{"compound": "diffusion of the Al vacancy in bulk θ-CuAl2", "method": "r²SCAN", "remark": "this method missed its lab check", "migration activation energy [eV]": 0.56}